Crystal & Case & Theory & Remark & Result \\
\hline
180° domain wall on the (100) plane of Pca2_1 ZrO₂ & tetragonal mode not reversed, polar layers unshifted, strain ⊥ P: 0% along a, +1.5% along b & r2SCAN & not checked against measurements & wall energy 160.2 mJ/m²; barrier for the whole wall to move one step (with oxygen staying in its cation tetrahedron) 71.3 mJ/m²; change in polarization across the wall (with oxygen staying in its cation tetrahedron) 97.7 μC/cm² \\
180° polarization domain wall on (314̄0) in wurtzite-structure MgSe & IDB* wall with one kink per 3.5 unit cells, moving by kink propagation, +3% biaxial strain in the basal plane & r2SCAN & not checked against measurements & wall energy 62.1 mJ/m²; barrier for the whole wall to move one step 33.0 mJ/m²; change in polarization across the wall 89.7 μC/cm² \\
180° polarization domain wall on (101̄0) in wurtzite-structure CuI & zigzag domain wall with the IDB* atomic structure & PBEsol & not checked against measurements; sensitive to the k-mesh; a lower form on the path isn't counted & wall energy -16.2 mJ/m² \\
the 180° domain wall on (11-20) in wurtzite Al0.500Mg0.250Zr0.250N & the armchair inversion boundary, one random arrangement of 240 sites & LDA on r²SCAN+rVV10 geometries & not checked against measurements; the walls aren't all flat & wall energy 167 mJ/m²; mean barrier for the wall to move one step, held flat 98 mJ/m² \\
180° polarization domain wall on (112̄0) in wurtzite-structure InN & armchair domain wall between opposite polarities, +4% biaxial strain transverse to the polar axis & LDA on r²SCAN+rVV10 geometries & not checked against measurements; one structure has almost no gap & wall energy 199.2 mJ/m²; barrier for the whole wall to move one step 128.7 mJ/m² \\
the 180° domain wall on (10-10) in wurtzite Al0.870B0.130N & the zigzag inversion boundary IDB*, one random arrangement of 216 sites & r²SCAN on r²SCAN+rVV10 geometries & not checked against measurements & wall energy 225 mJ/m²; mean barrier for the wall to move one step, held flat 497 mJ/m² \\
180° polarization domain wall on (101̄0) in wurtzite-structure Al₀.₇₅₀Mg₀.₁₆₇Ta₀.₀₈₃N & zigzag IDB* wall, 1 random configuration, cell size 216 sites & r²SCAN+rVV10 & not checked against measurements & wall energy 188 mJ/m²; mean barrier for the wall to move one step, held flat 328 mJ/m² \\
180° polarization domain wall on (213̄0) in wurtzite-structure ZnO & IDB* wall with one kink per 2.5 unit cells, moving by kink propagation & r²SCAN+rVV10 & not checked against measurements & wall energy 208.9 mJ/m²; barrier for the whole wall to move one step 88.7 mJ/m²; field that removes the barrier for the whole wall to move at 0 K 16 MV/cm; change in polarization across the wall 170.3 μC/cm² \\
180-degree domain wall lying in the (100) plane of tetragonal Pb₀.₈₃₃Sr₀.₁₆₇TiO₃ & 1 random config., N_sites = 180 & HSE06 on r²SCAN+rVV10 geometries & not checked against measurements & wall energy 154 mJ/m² \\
180° domain wall on the (010) plane of Pca2_1 Hf₀.₅Zr₀.₅O₂ & with the tetragonal pattern kept and the polar layers in register, cations ordered in planes that alternate along c, at -3% biaxial strain across the polar axis & PBEsol & not checked against measurements & wall energy 403.8 mJ/m²; barrier for the whole wall to move one step (with oxygen staying in its cation tetrahedron) 51.9 mJ/m²; change in polarization across the wall (with oxygen staying in its cation tetrahedron) 127.9 μC/cm² \\
180° polarization domain wall on (101̄0) in wurtzite-structure Al₀.₉₂₆Mg₀.₀₃₇Hf₀.₀₃₇N & zigzag IDB* wall, 1 random configuration, cell size 216 sites & r²SCAN+rVV10 & not checked against measurements & wall energy 232 mJ/m²; mean barrier for the wall to move one step, held flat 482 mJ/m² \\
180° polarization domain wall on (101̄0) in wurtzite-structure Al₀.₆₆₇Lu₀.₃₃₃N & zigzag IDB* wall, 1 random configuration, cell size 216 sites & r²SCAN+rVV10 & not checked against measurements & wall energy 162 mJ/m²; mean barrier for the wall to move one step, held flat 374 mJ/m² \\
the 180° domain wall on (11-20) in R3c LiNbO3 & the Y wall, at +1% biaxial strain across the polar axis & r2SCAN & not checked against measurements & wall energy 167.3 mJ/m²; barrier for the whole wall to move one step 39.5 mJ/m²; change in polarization across the wall 163.3 μC/cm² \\
the 180° domain wall on (010) in polar orthorhombic (Pca21) HfO2 & with the tetragonal pattern reversed and the polar layers in register, which is locally Pbca, strained across the polar axis by 0% along a and +1.5% along b & LDA on r²SCAN+rVV10 geometries & not checked against measurements & wall energy -25.4 mJ/m²; barrier for the whole wall to move one step (with oxygen crossing the cation plane) 257.4 mJ/m² \\
180° polarization domain wall on (101̄0) in wurtzite-structure Zn₀.₇₅₀Mg₀.₂₅₀O & zigzag IDB* wall, 1 random configuration, cell size 216 sites & HSE06 on r²SCAN+rVV10 geometries & not checked against measurements & wall energy 135 mJ/m²; mean barrier for the wall to move one step, held flat 215 mJ/m² \\
180° polarization domain wall on (314̄0) in wurtzite-structure BN & IDB* wall with one kink per 3.5 unit cells, moving by kink propagation, -4% biaxial strain in the basal plane & LDA on r²SCAN+rVV10 geometries & not checked against measurements & wall energy 1148.8 mJ/m² \\
the 180° domain wall on (010) in polar orthorhombic (Pca21) Hf0.625Zr0.375O2 & with the tetragonal pattern reversed and the polar layers in register, which is locally Pbca, one random arrangement of 168 sites & LDA on r²SCAN+rVV10 geometries & not checked against measurements & wall energy -34 mJ/m²; mean barrier for the wall to move one step, held flat (with oxygen staying in its cation tetrahedron) 576 mJ/m² \\
180° polarization domain wall on (213̄0) in wurtzite-structure AgI & IDB* wall with one kink per 2.5 unit cells, moving by kink propagation, +3% biaxial strain in the basal plane & HSE06 on r²SCAN+rVV10 geometries & not checked against measurements & wall energy 73.8 mJ/m²; barrier for the whole wall to move one step 9.3 mJ/m² \\
180° polarization domain wall on (314̄0) in wurtzite-structure AlN & IDB* wall with one kink per 3.5 unit cells, moving by kink propagation, +4% biaxial strain in the basal plane & LDA on r²SCAN+rVV10 geometries & not checked against measurements & wall energy 233.9 mJ/m²; barrier for the whole wall to move one step 85.9 mJ/m² \\
180° polarization domain wall on (112̄0) in wurtzite-structure ZnS & armchair domain wall between opposite polarities, +4% biaxial strain transverse to the polar axis & r2SCAN & not checked against measurements & wall energy 126.1 mJ/m²; barrier for the whole wall to move one step 106.2 mJ/m²; change in polarization across the wall 116.1 μC/cm² \\
the 180° domain wall on (11-20) in wurtzite Al0.833Mg0.083Zr0.083N & the armchair inversion boundary, one random arrangement of 240 sites & r²SCAN+rVV10 & not checked against measurements & wall energy 262 mJ/m²; mean barrier for the wall to move one step, held flat 230 mJ/m² \\
180° polarization domain wall on (112̄0) in wurtzite-structure Al₀.₆₆₇Gd₀.₃₃₃N & armchair IDB, one randomly generated alloy supercell, N = 240 sites & r²SCAN on r²SCAN+rVV10 geometries & not checked against measurements & wall energy 212 mJ/m²; mean barrier for the wall to move one step, held flat 184 mJ/m² \\
180° polarization domain wall on (213̄0) in wurtzite-structure CdSe & IDB* wall with one kink per 2.5 unit cells, moving by kink propagation, -3% biaxial strain in the basal plane & LDA on r²SCAN+rVV10 geometries & not checked against measurements & wall energy 156 mJ/m²; barrier for the whole wall to move one step 90.1 mJ/m² \\
180° polarization domain wall on (101̄0) in wurtzite-structure Al₀.₅₄₆Sc₀.₄₅₄N & zigzag IDB* wall, 1 random configuration, cell size 216 sites & HSE06 on r²SCAN+rVV10 geometries & not checked against measurements & wall energy 173 mJ/m²; mean barrier for the wall to move one step, held flat 198 mJ/m² \\